Computed values

## SrTi2H6 (Cm)
r2SCAN meta-GGA results
highest magnetic moment on any atom: 0.39 Bohr magnetons
spontaneous magnetization: 0.00 T
spin polarization ratio at the Fermi energy (absolute value): 0.00 %
lowest energy among non-FM spin configurations, referenced to FM: -13 meV per magnetic atom

## Al₅CrTa₁₂C₆ (#189), j: 0.84, double counting: fixed, bands: r2scan, kelvin: 600
r²SCAN+DMFT at 600 K with J = 0.84 eV and a fixed double counting results
magnetic-ion character at the poorer band edge in DMFT, set to 0 if gapless or if a wide band determines the gap: 0.00 %